Simulation summary

Compound; Case; Functional; Remark; Ti 2p3/2 BE (vs. EF, one-point calibration to experiment) [eV]
pristine TiN(100); "surface Ti atom (bonded to 5 N, and to Si of the adsorbate; 0.1 Å below the adsorbate-free surface's top heavy atom) beside intact adsorbed Si2Cl6, surface concentration Γ = 0.86 nm⁻²"; RPBE ΔSCF on r2SCAN+rVV10 geometries; "its lab check passed, but had no case like this; partly dissociated, with a bond stretched by over 18%; its calibration, in a metal, may not carry over"; 454.64
bare C54-TiSi2(001); "surface Ti atom (bonded to 8 Si, and to N of the adsorbate; level with the adsorbate-free surface's top heavy atom; one of 2 alike) beside intact adsorbed benzotriazole, coverage 0.64 per nm²"; r2SCAN ΔSCF on r2SCAN+rVV10 geometries; "its lab check passed, but had no case like this; the thin slab distorts; the surface is metastable, as it has a lower form; its calibration, in a metal, may not carry over"; 453.97